First-principles data

[HSE06] diamond cubic elemental silicon, rhodium substitutional, charge 0, spin 1/2, about C3v symmetry, nucleus: Si with 4 Si at 2.34 to 2.35 Å, 2.34 Å from the atom with the most spin, mean of 3 alike (remark: sensitive to the k-mesh; the isotropic part lacks core polarization): principal ²⁹Si hyperfine value (smallest in size) = 2.77 MHz, principal ²⁹Si hyperfine value (middle in size) = 3.76 MHz, principal ²⁹Si hyperfine value (largest in size) = 4.85 MHz